Calculated properties

According to rev-vdW-DF2//r2SCAN+rVV10, SiF4 on bare C-type (bixbyite) Y2O3(111) (coverage 0.52 per nm², reacted: split into SiF3 (on O and Y) and F (on Y), 1 Si-F bond opened) (remark: not checked against measurements; other products may be lower) has an adsorption energy of the reacted state relative to the gas-phase molecule (negative if exothermic) of -2.76 eV.

According to rev-vdW-DF2, Pd4 cluster adsorbed on monolayer MoSe2 (unreacted with the surface) (remark: the same calculation in r2SCAN+rVV10 missed its lab check) has a total energy difference, heaped or upright configuration minus flat-lying configuration of -0.15 eV.

According to r2SCAN+rVV10, a polar o-phase (Pca21) ZrO2 (100) film with 6 layers of metal ions and vacuum on both sides (polar axis c, 1×2 cell, bare, doped with 1 Zn for Zr and 1 O vacancy per 51 Å² cell, dopants in the middle layers) (remark: not checked against measurements; the doped film is only metastable; includes a rearrangement of a face) has an E_sol (wurtzite ZnO consumed, monoclinic ZrO2 released) of 1.754 eV per Zn and an absolute difference in vacuum-level step between the doped and undoped films of 0.17 eV.

At the HSE06 level, interstitial O near the interface of amorphous Al2O3 on amorphous InGa3Zn2O8 (1.9 Å into the amorphous InGa3Zn2O8 from interface 1, bonded to 2 Ga + 1 Zn at charge +1, bonded to 1 Ga + 1 In + 1 Zn at charge -2) (remark: one site in one model; its depth differs with its charge; this method missed its lab check) shows a Fermi contact coupling of 17O at the atom carrying the most spin, charge state -1 of -62.7 MHz.

At the r2SCAN+rVV10 level, the reaction O-H* + Ge(OMe)4 → O-Ge(OMe)3* + MeOH (first ligand exchange) on hydroxylated α-Al2O3(0001), with 15.3 bridging OH per nm² (1.37 nm² cell) shows a product bond length r(Ge–O) for the newly formed bond of 1.72 angstrom.

According to harmonic transition-state theory on RPBE//rev-vdW-DF2, the cleavage of Al(C2H5)2Cl* into Al(C2H5)2* and Cl* on Al/Cu-terminated η2-CuAl(001) (setting with b shortest and a longest) has a log10 of the forward rate constant in s⁻¹ at 200 °C of 7.2, a log10 of the forward rate constant in s⁻¹ at 300 °C of 8.2, a log10 of the forward rate constant in s⁻¹ at 400 °C of 8.9, a log10 of the site-normalized backward rate constant in s⁻¹ at unit coverages, 300 °C of 8.9 and a log10 of the reaction probability per gas-surface collision at 300 °C of -4.0.

At the r2SCAN level, amorphous HfO2 with one added Ti atom (charge +1, Fermi level at mid-gap, mean over cells' lowest sites) (remark: not checked against measurements; a learned potential made the glass; an electronic state is unsure; the glass settled further in some cells; charge or spin leaves the guest in some cells) shows a solution energy with bulk titanium as the reference state of -0.91 eV and a solution energy relative to an isolated Ti atom of -5.55 eV.

According to r2SCAN with semicore states, an O atom (bonded to 2 Ga and 1 Zn at 1.85 to 1.91 Å) in amorphous Ga-Zn oxide (Ga:Zn = 1:1) (defect-free, quenched sample 4) (remark: such values missed their lab check; a learned potential made the glass) has a C_Q (e²qQ/h) of ¹⁷O of 5.47 MHz.

At the rev-vdW-DF2 level, SiHCl2 adsorbed on Si-terminated PtSi(011) (axes b < a < c) precovered with 6.3 Cl per nm² (1.58 nm² cell) shows a d(Si_ads–Pt_surf), shortest of 2.41 angstrom, a d_Cl–Si of the adsorbed species of 2.08 angstrom and a d_Si–H of the adsorbed species of 1.48 angstrom.

According to r2SCAN-D4//ωB97X-D3(BJ), the pre-reactive complex for the protonolysis reaction Hf(NH2)2Cl2 + NH3 → Hf(NH2)3Cl + HCl in the gas phase (singlet) (remark: not checked against measurements) has an enthalpy relative to the separated reactants at 298 K of -79.8 kJ/mol.

At the RPBE//r2SCAN+rVV10 level, the etch step (*Ge)2(*GeI)GeI + H2O(g) → (*Ge)2(*GeI)Ge(OH) + HI(g) (H2O replacing I) on Ge(100)-(2×1), with one I on each dimer atom (1.28 nm² cell) (remark: not checked against measurements) shows an energy change on adsorption of the intact reactant (negative if bound) of 0.34 eV, a ΣE(isolated products) − ΣE(isolated reactants) of 0.33 eV, a reaction energy before product desorption (relative to isolated reactants) of 0.37 eV and an energy required to desorb the volatile reaction product of -0.04 eV.

At the RPBE level, P diffusion in bulk Ir (remark: the same calculation in r2SCAN missed its lab check) shows a sum of migration energy and any defect formation energy of 2.06 eV.

According to HSE06, one F atom replacing one O atom in amorphous Ga-Zn oxide (Ga:Zn atomic ratio 2:1) (at an O site originally bonded to Ga at 1.89 Å, Ga at 1.93 Å, Ga at 1.96 Å) (remark: a learned potential made the glass; not checked against measurements; one site in one model; includes a lasting rearrangement of the glass) has a Fermi level, counted upwards from the conduction band minimum, at which the ion takes two electrons and parts into a neutral O vacancy and a distant ion (charge +1) of 0.50 eV.

According to DD-RSH-CAM, Re on Y's site in YAl3N4 [Cm] (an ordered alloy) (remark: spin-orbit coupling matters here, and is left out; less sure for a partly filled d or f shell; the carriers may be the host's own; a charge may not be stable) has a (+4/+3) CTL above the VBM of 0.59 eV and a (+4/+3) CTL below the CBM of 3.67 eV.

At the LAK on r2SCAN geometries level, an O atom (bonded to 1 In and 2 Zn at 1.84 to 2.05 Å) in amorphous In-Ga-Zn oxide (In:Ga:Zn = 1:3:6) (defect-free, quenched sample 8) (remark: such values missed their lab check; a learned potential made the glass) shows a C_Q (e²qQ/h) of ¹⁷O of 4.67 MHz.

At the r2SCAN+rVV10 level, a surface Zn atom (bonded to 4 O, and to Cl of the adsorbate; 1.0 Å below the adsorbate-free surface's top heavy atom) beside intact adsorbed BCl3 on (0001)-oriented wurtzite-phase ZnO, surface-hydroxylated to 5.6 bridging OH groups/nm² (coverage 0.92 per nm²) (remark: the slab has an unscreened polarization field; at best metastable, as a reacted form is lower; a bond of the surface opens) shows a minimum bond distance r_min(Zn–O) of 2.05 angstrom, a d_max(Zn–O) of 2.15 angstrom and a r(Zn_surf–Cl_ads) of 2.61 angstrom.

According to PBEsol on r2SCAN geometries, Sb at the Al position in Mo3Al [Pm-3n, cubic] (rich limits set by the pure elements or spontaneous vacancies, ignoring other compounds) (remark: not checked against measurements) has a heat of solution of bulk antimony at the Mo-rich limit of 0.10 eV and a heat of solution of bulk antimony at the Al-rich limit of 1.05 eV.

According to PW6B95-D3(BJ)//ωB97X-D3(BJ), the gas-phase formation of HfH4 and AlH2F from HfH3F and AlH3 via ligand exchange (remark: not checked against measurements) has an enthalpy change from reactants to products at 298 K of 65.6 kJ/mol.

At the DD-r2SCAN level, a B-on-N antisite defect in zinc blende BN (net spin 0 μB at charge +4 and 1 μB at charge +3) (remark: one charge is never the lowest (negative U); an unsure charge correction; such values missed their lab check) shows an emission FWHM at 0 K for electron capture in charge state +4 of 0.64 eV.

According to HSE06, a regular C-C bond with added NH near the interface of SiO2 on the polar faces of 4H-SiC (model 4) (1.1 Å into the 4H-SiC from interface 1, the Si face, (0001), of 4H-SiC against SiO2) (remark: one site in one model; the defect moves or rebonds away from this site; its depth differs with its charge; this method missed its lab check) has an isotropic C-13 hyperfine coupling of the atom with the most spin at charge state +1 of 87.6 MHz.

According to PBEsol on rescaled r2SCAN geometries, a single F atom inserted into amorphous Ru80P20 (in one cell, at the highest saddle of the easiest endless path, with nearby atoms Ru 2.00, Ru 2.12, P 2.16 Å away, without zero-point energy) (remark: not checked against measurements; a most stable site has a host atom moved to another place, and a lower one may have been missed; for H in metallic glasses such barriers are mostly above the measured ones; a learned potential made the glass) has an activation energy for diffusion of 1.95 eV.

At the ωB97M-V//r2SCAN+rVV10 level, the reaction Al* + 3 F* + 3 Hacnac(g) → Al(acnac)3(g) + 3 HF(g) (acnac = 4-iminopent-2-en-2-olate) at the added Al atom (originally bonded to 5 F) on α-AlF3(01-12) plus one AlF3 unit (1.92 nm² cell) (remark: r2SCAN+rVV10 missed its lab check on which materials etch) shows an energy change of the overall reaction per etched atom of 2.82 eV.

According to B3LYP-D4/C-PCM with 12 explicit outer waters, [MoO2(C4H4O5)(OH)(H2O)]− in water (octahedral, singlet, ligand bound by 1 alcohol O and 1 carboxyl O, protonated at carboxyl O; ligand, in any protonation state: L-malate) has a H-bond count with outer waters (solute as acceptor) of 7.

At the PBEsol on r2SCAN geometries level, Be diffusion via vacancies in RhSi [Pnma, orthorhombic] (on Si's site, paired with a vacancy of Si, axes b < a < c, rich limits set by the pure elements or spontaneous vacancies, ignoring other compounds) (remark: the same calculation in r2SCAN missed its lab check; diffusion in real samples may be far faster) shows an activation energy for diffusion including vacancy formation in the rhodium-rich limit of 2.33 eV and an activation energy for diffusion including vacancy formation in the silicon-rich limit of 4.10 eV.

At the HSE06 ΔSCF level, an O atom (bonded to 3 Hf at 2.10 to 2.20 Å; 2.5 Å from the defect's centre; 2.4 Å into the amorphous HfO2 from the interface) at a Si dangling bond (backed by three Si) with added OH (charge 0; 0.5 Å into the amorphous HfO2 from the interface) in a stack of HfO2 on Si(001) (remark: atoms' shifts narrowly missed their lab check; one small model of the interface) shows an O 1s XPS peak shift toward higher binding energy from the average position inside the amorphous HfO2 before the defect is introduced of 0.24 eV.

According to transition-state theory on r2SCAN+rVV10, the reaction Si-Si + NH3 → Si-NH2 + H-Si of one molecule with one Si-Si bond in SiN:H (Si-rich, amorphous, H content 13 at.%, model Si52N56H16) (at one 2.36 Å bond picked as typical, with the attacked Si bonded to 1 H, 2 N and 1 Si, and the leaving Si to 3 N and 1 Si at angles of 104°, 107° and 116° to the bond) (remark: not checked against measurements; the glass is a bond-switching model; may be several orders of magnitude too high; no tunnelling or back reaction) has a log10 of the reaction rate constant k in s⁻¹ at 25 °C, starting from the molecular precursor state beside the bond of -6.8 and a log10 per-bond rate (s⁻¹, equilibrated with 1 bar of gas, 25 °C) of -33.1.

At the ωB97X-D3(BJ) level, the gas-phase protolysis Rh(OH)2F4 + H2O → Rh(OH)3F3 + HF shows a distance between the Rh and F atoms of the reacting bond in the first reactant of 1.87 angstrom, a Mayer bond index for the Rh-F bond that reacts in the first reactant of 0.78, a Rh partial charge in the first reactant (Hirshfeld scheme) of 0.86 e, a H–O interatomic distance for the bond undergoing reaction in the second reactant of 0.96 angstrom and a H–O Mayer bond order in the second reactant (reacting bond) of 1.00.

At the r2SCAN+rVV10 level, the band of the antisymmetric Ir-C stretch of CH bonded to two C and Ir (mixed with the skeletal bend at CH bonded to two C and Ir; rock of CH2 bonded to two C; the higher in wavenumber of 2 such; 2 modes per cell) at the reacting site after the step O-H* + Ir(EtCp)(cod) → O-Ir(cod)* + EtCpH (cod = 1,5-cyclooctadiene) on α-cristobalite SiO2(101) with 4.9 single silanols per nm² (1.6 nm² cell) (remark: such values missed their lab check in r2SCAN+rVV10; the product may have lower forms) shows a position of the band's lowest-lying mode in the harmonic approximation of 511 cm-1 and a highest harmonic frequency in the band of 535 cm-1.

According to r2SCAN+rVV10, a C atom (in C5H7O2, which has no bond to the surface; bonded to O and 2 C; one of 2 alike) of reacted acetylacetone (enol) (split into C5H7O2 (with no bond to the surface) and H (on O)) on MgO(111) (hydroxylated, bridging OH: 13.1 nm⁻²) (coverage 1.09 per nm²) (remark: other products may be lower) has a length of the C–O bond of 1.26 angstrom, a min. C-C bond distance of 1.41 angstrom, a longest C–C bond length of 1.51 angstrom and a height relative to the topmost heavy atom of the surface before adsorption of 3.1 angstrom.

According to r2SCAN ΔSCF on r2SCAN+rVV10 geometries, an F atom (bonded to B) of intact adsorbed BF3 on bare AlN(10-10) (coverage 1.08 per nm²) (remark: not checked against measurements; at best metastable, as a reacted form is lower; a bond of the surface opens) has a ΔBE(F 1s) vs. F bonded to B in BF3(g) of -3.76 eV, an initial-state term of ΔEB(F 1s) relative to F attached to B in BF3 gas of -1.84 eV and a screening contribution to the F 1s binding energy shift with respect to F bound to B in gaseous BF3 of -1.92 eV.

At the r2SCAN on r2SCAN+rVV10 geometries level, the reaction Se-Se + H2 → Se-H + H-Se of one molecule with one Se-Se bond in amorphous As2Se3 (lowest found in a search over such bonds) (remark: the same calculation in r2SCAN+rVV10 missed its lab check on reaction energies; a learned potential made the glass) shows a reaction energy ΔE referenced to the isolated molecule and the bare glass, negative if favorable of 0.10 eV.

At the r2SCAN on HSE06 geometries level, Hf on Zr's site next to Nb on Zr's site in monoclinic ZrO2 [P21/c] (charge -1, spin 1, about C1 symmetry, nucleus: O with 2 Zr at 2.14 to 2.23 Å, 1 Hf at 2.19 Å and 1 Nb at 2.23 Å, 2.23 Å from the atom with the most spin) shows a CQ(¹⁷O) of -0.79 MHz and an atomic spin population (Voronoi partitioning) of 0.060 electrons.